Simulation summary

1. the reaction Mo(CH2CHCH2)Cp(CO)2* + O* → MoCp(CO)2* + CH2CH(CH2)O* on Mo(110) precovered with 9.1 O per nm², 1.75 nm² cell: harmonic transition-state theory on optB88-vdW//rev-vdW-DF2 (remark: the same calculation in rev-vdW-DF2 missed its lab check on clean surfaces' barriers; the barrier may be too high, as the path starts above the reactants' lowest state; the layer rearranges into a higher form than its reference, and a lower one may exist; the barrier may be too low, as DFT didn't follow the whole path; DFT didn't follow the whole path; may be too fast, as any rise to the separated fragments isn't counted) log10(kf/s⁻¹) at 200 °C, per site at unit coverages -7.8, log10(kf/s⁻¹) at 300 °C, per site at unit coverages -4.3, log10(kf/s⁻¹) at 400 °C, per site at unit coverages -1.8
2. the aqueous oxidation of the Si-H bond of SiH2(GeH3)-H (a cluster model of SiGe) by peracetic acid with HF, 3 further explicit waters, etchant at 1 mol/L, its parts already together, multistep oxidation: ωB97M-V/SMD//B3LYP-D4 (remark: this method missed its lab check; no saddle was found, so a constrained structure stands in for it; in ωB97M-V/SMD it lies below a neighboring minimum, so is no barrier from that side) Gibbs energy of activation for TS1 measured from the separated reactants (Si-O formation and H transfer, 25 °C) 101.3 kJ mol⁻¹
3. bare TiN(100), reaction H2S → SH* + H* (dissociative adsorption), 1.16 nm² cell: rev-vdW-DF2//r²SCAN+rVV10 (remark: r2SCAN+rVV10 missed its lab check on barriers; its electronic state is in doubt) activation energy with respect to the adsorbed reactant 0.20 eV, transition state energy with respect to the isolated reactants -0.32 eV, reverse reaction barrier 0.31 eV
4. amorphous In-Ga-Zn oxide (In:Ga:Zn = 3:2:1), O atom (of a hydroxyl; neighbours Zn at 1.93 Å (which has 4 O), Zn at 1.94 Å (4 O); H at 0.983 Å; 0.98 Å from the defect) at interstitial H (charge +1; as a hydroxyl; nearest metals Zn at 2.4 Å, Ga at 2.5 Å, Zn at 2.5 Å, In at 2.9 Å and In at 3.1 Å), 1 eV broadening, energy scale calibrated to ZnO's measured peak: r²SCAN with half a core hole (remark: such values missed their lab check; a learned potential made the glass) rising-edge energy at 0.25 Mb in the O K-edge absorption spectrum 533.86 eV, O K-edge XAS centroid (528–548 eV) 540.25 eV, energy position of peak 1 of 4 in the O K-edge X-ray absorption near-edge structure 536.1 eV, energy position of oxygen K-edge XANES peak 2 of 4 538.9 eV, energy of the 3rd of 4 peaks in the O K-edge XAS spectrum 540.7 eV, photon energy of the 4th of 4 absorption maxima at the oxygen K edge 543.3 eV
5. reaction Sc(Me-amd)3* → Sc(CH3NC(CH3)NCH2)(Me-amd)2* + H* on Al/Sc-terminated Al3Sc(111) precovered with 6.9 CH3 per nm², 2.03 nm² cell, Me-amd: N,N'-dimethylacetamidinate: harmonic transition-state theory on RPBE//rev-vdW-DF2 (remark: may be too fast, as any rise to the separated fragments isn't counted; the reactant is unbound in this method, so this means little) base-10 logarithm of the forward reaction rate constant in s⁻¹ at 200 °C -4.2, base-10 logarithm of the forward reaction rate constant in s⁻¹ at 300 °C -1.2, base-10 logarithm of the forward reaction rate constant in s⁻¹ at 400 °C 0.9
6. Pt(CO)2/Pt(111): rev-vdW-DF2 Bader charge on the adsorbate (net) 0.06 e, work-function difference between the surface with and without the adsorbate, one adsorbate per 1.29 nm² -0.02 eV, largest harmonic frequency of the adsorbed species 2037 cm^-1
7. an O vacancy with added N near the interface of SiO2 on GaN(1-100), 0.7 Å into the amorphous SiO2 from interface 1: HSE06 hybrid DFT (remark: one site in one model) total spin moment in charge state 0 1 μB, distance from the N atom to its nearest bonded neighbor, Si, in the 0 charge state 1.694 Å, IAO atomic charge of N for the defect in charge state 0 -1.09 e, maximum Hirshfeld spin moment on a single atom (N), charge state 0 0.77 μB
8. the first intermediate in the aqueous oxidation of the Si-H bond of SiH(NH2)2-H (a cluster model of hydrogen-rich nitride or polysilazane) by HO2⁻, 3 further explicit waters, etchant at 1 mol/L, multistep oxidation; at this point: adduct: ωB97M-V/SMD//B3LYP-D4 Wiberg index of the scissile Si–H bond to the leaving group 0.82, central Si atomic charge (IAO) 1.28 e, IAO atomic charge on the departing H atom -0.25 e, new-bond Si–O Wiberg index 0.48
9. molybdenum monocarbide in P-6m2, In diffusion by exchange with a vacancy, substituting for Mo, as a complex with a vacant Mo site: r2SCAN meta-GGA Bader charge of In in the lowest-energy configuration 0.74 e, m_In, lowest-energy state 0 μB, relaxation volume in the lowest-energy state 0.1 Å³, closest In-C contact in the lowest-energy structure 2.34 Å, closest In-Mo contact in the lowest-energy structure 2.75 Å
10. ferroelectric orthorhombic hafnium dioxide, H–C complex (H_{i}–C_{O}), charge +1, at a 3-fold site of O, C1 symmetry, local vibrational mode: the 3rd highest of 4, a bend or wag of H across its bond to C: r2SCAN meta-GGA wave number within the harmonic approximation 885 cm^-1, ω_harm (¹²C → ¹³C at the defect's C) 873 cm^-1
11. otherwise H-covered Ge(001)-2×1, reaction Si3H8(g) → Si3H7* + H* (dissociative adsorption) at the two atoms of one dimer (bare Ge and bare Ge), 2.56 nm² cell: r²SCAN+rVV10 (remark: not checked against measurements) E_ads of the unreacted molecule (negative = bound) -0.59 eV, reaction energy from separated reactants to product -1.98 eV
12. Si(OH)3-Si(OH)3 silicon cluster model with its Si-Si bond oxidized by HO2⁻ in aqueous solution, with 3 extra water molecules treated explicitly, 1 mol L⁻¹ etchant, oxidation via a multistep mechanism: LC-ωPBE-D3(BJ)/SMD//B3LYP-D4 (remark: this method missed its lab check) maximum Gibbs energy rise from the reactants or any minimum to a later transition state at 25 °C 43.7 kJ mol⁻¹, log10(k_Eyring/s⁻¹) per bond at 25 °C with 1 mol/L etchant 5.1
13. the reaction ScCp3* → ScCp2* + (Cp)* on Sc/Si-terminated ScSi(010) (axes c < a < b): RPBE//rev-vdW-DF2 (remark: this method puts whole depositions too far uphill; an adsorbate's ring lies on the surface, and has nearly left its metal) energy change of the surface reaction, each species adsorbed on its own -1.09 eV
14. Sn-O bond breaking in Sn(OH)3-OGa(OH)2(H2O) by aqueous HF, as a cluster model of an oxide of In, Ga, Zn or Sn (IGZO, ITO and the like), extra explicit waters: 3, etchant: 1 M, path: new group binds to the metal first: LC-ωPBE-D3(BJ)/SMD//B3LYP-D4 (remark: this method missed its lab check; the metal has fewer neighbors than in many solids, so may react far more easily than its film; the metal may hold too few waters; ωB97M-V's barriers on metals are below measured ones; forms with a further bridge, which can be much lower, were left out) maximum Gibbs energy rise from the reactants or any minimum to a later transition state at 25 °C 50.1 kJ mol⁻¹, log10(k_Eyring/s⁻¹) per bond at 25 °C with 1 mol/L etchant 4.0
15. rearranged form of fluorinated wurtzite ZnO(10-10), with F, recoil ejection of F from the surface, single recoil event of 7.238 eV, F knocked outward at 0° to the surface normal, starting 1.93 Å below the highest atom, 3 F-Zn bonds to the substrate, 1.34 nm² supercell at 0 K: r²SCAN molecular dynamics rise in potential energy 64.09 fs into the simulation 5.94 eV, rise in potential energy 81.53 fs into the simulation 6.21 eV
16. unsupported (0001) nanosheet of 7 cation layers taken from the wurtzite polymorph of AlN (P6_3mc), 2×2 supercell, 3 OH⁻ added on the face P points toward and 3 H⁺ on the opposite face, 1 substitutional Sc_Al per 33 Å² in the outermost cation layer of the face P points toward: r²SCAN on r²SCAN+rVV10 geometries (remark: the same calculation in r2SCAN+rVV10 missed its lab check; includes a lasting rearrangement of the host) energy of segregation from the centre of the film (negative if favourable) -2.010 eV per Sc